zinc scandium aluminum oxide (Zn3ScAlO6) (R3m)
functional: r2SCAN
remark: signs depend on the cell's orientation
piezoelectric coefficient e15: -0.14 C/m2
piezoelectric coefficient e22: 0.11 C/m2
piezoelectric coefficient e31: -0.13 C/m2
piezoelectric coefficient e33: 0.29 C/m2

ditantalum pentoxide (Cm)
functional: r2SCAN
remark: signs depend on the cell's orientation
piezoelectric coefficient e31: -0.42 C/m2
piezoelectric coefficient e32: 1.02 C/m2
piezoelectric coefficient e33: -1.30 C/m2
piezoelectric coefficient e35: 0.33 C/m2

SrAg2SiSe3S (P1)
functional: r2SCAN+rVV10 and r2SCAN
remark: signs depend on the cell's orientation
piezoelectric coefficient e11: 0.17 C/m2
piezoelectric coefficient e12: 0.06 C/m2
piezoelectric coefficient e13: 0.17 C/m2
piezoelectric coefficient e14: 0.01 C/m2
piezoelectric coefficient e15: 0.17 C/m2
piezoelectric coefficient e16: 0.12 C/m2

BaMnSi3O9 (P-6c2)
functional: r2SCAN+U and HSE06
remark: signs depend on the cell's orientation
piezoelectric coefficient e22: -0.04 C/m2

Cd3BeS4 (P-43m)
functional: r2SCAN
remark: signs depend on the cell's orientation
piezoelectric coefficient e14: 0.22 C/m2

γ-LiAlSiO4
functional: r2SCAN
remark: signs depend on the cell's orientation
piezoelectric coefficient e31: -0.18 C/m2
piezoelectric coefficient e32: -0.11 C/m2
piezoelectric coefficient e33: 0.09 C/m2
piezoelectric coefficient e35: 0.00 C/m2

strontium lanthanum fluoride (SrLa5F17) (P1)
functional: r2SCAN
remark: signs depend on the cell's orientation
piezoelectric coefficient e31: -0.42 C/m2
piezoelectric coefficient e32: -0.32 C/m2
piezoelectric coefficient e33: -0.04 C/m2
piezoelectric coefficient e34: -0.08 C/m2
piezoelectric coefficient e35: 0.05 C/m2
piezoelectric coefficient e36: 0.02 C/m2

BaSrTeS (R3m)
functional: r2SCAN+rVV10 and r2SCAN
remark: signs depend on the cell's orientation
piezoelectric coefficient e15: 0.08 C/m2
piezoelectric coefficient e22: -0.08 C/m2
piezoelectric coefficient e31: 0.08 C/m2
piezoelectric coefficient e33: -0.01 C/m2

magnesium metastannate (R3c)
functional: r2SCAN
remark: signs depend on the cell's orientation
piezoelectric coefficient e15: 0.07 C/m2
piezoelectric coefficient e22: 0.10 C/m2
piezoelectric coefficient e31: -0.36 C/m2
piezoelectric coefficient e33: -0.44 C/m2

Ba3SrN2F2 (Cm)
functional: r2SCAN
remark: signs depend on the cell's orientation
piezoelectric coefficient e31: -0.50 C/m2
piezoelectric coefficient e32: -0.68 C/m2
piezoelectric coefficient e33: 1.49 C/m2
piezoelectric coefficient e35: 1.33 C/m2

Ga2AlAsTe3 (Cm)
functional: r2SCAN+rVV10 and r2SCAN
remark: signs depend on the cell's orientation
piezoelectric coefficient e11: -0.14 C/m2
piezoelectric coefficient e12: -0.13 C/m2
piezoelectric coefficient e13: 0.02 C/m2
piezoelectric coefficient e15: -0.15 C/m2
piezoelectric coefficient e24: -0.06 C/m2
piezoelectric coefficient e26: -0.04 C/m2

aluminium monoxycarbide (I-42d)
functional: r2SCAN
remark: signs depend on the cell's orientation
piezoelectric coefficient e14: -0.21 C/m2
piezoelectric coefficient e36: -0.16 C/m2

BaSrZn2O2Te2 (P3m1)
functional: r2SCAN
remark: signs depend on the cell's orientation
piezoelectric coefficient e15: -0.32 C/m2
piezoelectric coefficient e22: -0.01 C/m2
piezoelectric coefficient e31: -0.12 C/m2
piezoelectric coefficient e33: -0.15 C/m2

Cs3(NH3)4F3 (I-43d)
functional: r2SCAN
remark: signs depend on the cell's orientation
piezoelectric coefficient e14: 0.05 C/m2

K2ZnP4O12 (Cc)
functional: r2SCAN
remark: signs depend on the cell's orientation
piezoelectric coefficient e11: -0.01 C/m2
piezoelectric coefficient e12: 0.05 C/m2
piezoelectric coefficient e13: 0.11 C/m2
piezoelectric coefficient e15: -0.01 C/m2
piezoelectric coefficient e24: 0.06 C/m2
piezoelectric coefficient e26: -0.11 C/m2

lead(II) perrhenate (P31m)
functional: r2SCAN
remark: signs depend on the cell's orientation
piezoelectric coefficient e11: 0.29 C/m2
piezoelectric coefficient e15: -0.24 C/m2
piezoelectric coefficient e31: -0.43 C/m2
piezoelectric coefficient e33: -0.99 C/m2

GeTa2O6 (Cc)
functional: r2SCAN
remark: signs depend on the cell's orientation
piezoelectric coefficient e31: 0.45 C/m2
piezoelectric coefficient e32: 0.43 C/m2
piezoelectric coefficient e33: 0.88 C/m2
piezoelectric coefficient e35: 0.44 C/m2

aluminogermanate sodalite Li4Al3Ge3O12I
functional: r2SCAN
remark: signs depend on the cell's orientation
piezoelectric coefficient e14: 0.17 C/m2

Ag2HgSiSe3S (Cm)
functional: r2SCAN+rVV10 and r2SCAN
remark: signs depend on the cell's orientation
piezoelectric coefficient e31: 0.08 C/m2
piezoelectric coefficient e32: 0.19 C/m2
piezoelectric coefficient e33: -0.05 C/m2
piezoelectric coefficient e35: 0.02 C/m2

V6O7F5 (P1)
functional: r2SCAN+U and HSE06
remark: signs depend on the cell's orientation
piezoelectric coefficient e11: 0.11 C/m2
piezoelectric coefficient e12: -0.17 C/m2
piezoelectric coefficient e13: 0.05 C/m2
piezoelectric coefficient e14: 0.04 C/m2
piezoelectric coefficient e15: -0.27 C/m2
piezoelectric coefficient e16: -0.25 C/m2

neodymium beryllium chromium sulfide (Nd3BeCrS7) (P6_3)
functional: r2SCAN and HSE06
remark: signs depend on the cell's orientation
piezoelectric coefficient e14: -0.12 C/m2
piezoelectric coefficient e15: 0.23 C/m2
piezoelectric coefficient e31: 0.10 C/m2
piezoelectric coefficient e33: -0.86 C/m2

barium strontium magnesium fluoride (BaSrMg2F8) (I-4)
functional: r2SCAN
remark: signs depend on the cell's orientation
piezoelectric coefficient e14: -0.20 C/m2
piezoelectric coefficient e15: -0.18 C/m2
piezoelectric coefficient e31: -0.04 C/m2
piezoelectric coefficient e36: 0.03 C/m2

čejkaite (tetrasodium uranyl tricarbonate) (Cc)
functional: r2SCAN
remark: signs depend on the cell's orientation
piezoelectric coefficient e31: -0.18 C/m2
piezoelectric coefficient e32: 0.07 C/m2
piezoelectric coefficient e33: -0.04 C/m2
piezoelectric coefficient e35: -0.02 C/m2

calcium iron titanium oxide (Ca3Fe2TiO8) (P2_1)
functional: r2SCAN+U and HSE06
remark: signs depend on the cell's orientation
piezoelectric coefficient e34: 0.16 C/m2
piezoelectric coefficient e36: 0.01 C/m2

barium nickel fluoride (BaNiF5) (P2_12_12_1)
functional: r2SCAN+U and HSE06
remark: signs depend on the cell's orientation
piezoelectric coefficient e14: 0.10 C/m2
piezoelectric coefficient e25: 0.04 C/m2
piezoelectric coefficient e36: 0.07 C/m2

NH4VO(PO4)·H2O (P2_1)
functional: r2SCAN+U+rVV10 and HSE06
remark: signs depend on the cell's orientation
piezoelectric coefficient e14: 0.04 C/m2
piezoelectric coefficient e16: 0.29 C/m2
piezoelectric coefficient e21: 0.28 C/m2
piezoelectric coefficient e22: 0.22 C/m2
piezoelectric coefficient e23: 0.06 C/m2
piezoelectric coefficient e25: -0.02 C/m2

zinc iron tin oxide (ZnFeSn2O6) (P1)
functional: r2SCAN+U and HSE06
remark: signs depend on the cell's orientation
piezoelectric coefficient e21: 0.02 C/m2
piezoelectric coefficient e22: 0.08 C/m2
piezoelectric coefficient e23: 0.04 C/m2
piezoelectric coefficient e24: -0.51 C/m2
piezoelectric coefficient e25: -0.15 C/m2
piezoelectric coefficient e26: -0.07 C/m2

magnesium indium gallium fluoride (MgInGaF6) (P312)
functional: r2SCAN
remark: signs depend on the cell's orientation
piezoelectric coefficient e14: -0.03 C/m2
piezoelectric coefficient e22: -0.12 C/m2

CaB2N2H10 (C2)
functional: r2SCAN+rVV10 and r2SCAN
remark: signs depend on the cell's orientation
piezoelectric coefficient e14: -0.14 C/m2
piezoelectric coefficient e16: -0.31 C/m2
piezoelectric coefficient e21: -0.06 C/m2
piezoelectric coefficient e22: -0.42 C/m2
piezoelectric coefficient e23: 0.12 C/m2
piezoelectric coefficient e25: -0.05 C/m2

AsS5F (P1)
functional: r2SCAN+rVV10 and r2SCAN
remark: signs depend on the cell's orientation
piezoelectric coefficient e31: 0.01 C/m2
piezoelectric coefficient e32: 0.03 C/m2
piezoelectric coefficient e33: -0.11 C/m2
piezoelectric coefficient e34: -0.01 C/m2
piezoelectric coefficient e35: -0.01 C/m2
piezoelectric coefficient e36: -0.02 C/m2

NaCaSiO3(OH) (P2_1)
functional: r2SCAN
remark: signs depend on the cell's orientation
piezoelectric coefficient e34: 0.04 C/m2
piezoelectric coefficient e36: 0.09 C/m2

Sr2YCu2FeO7 (Ima2)
functional: r2SCAN+U and HSE06
remark: signs depend on the cell's orientation
piezoelectric coefficient e15: 0.16 C/m2
piezoelectric coefficient e24: 0.01 C/m2
piezoelectric coefficient e31: 0.23 C/m2
piezoelectric coefficient e32: -0.12 C/m2
piezoelectric coefficient e33: -0.60 C/m2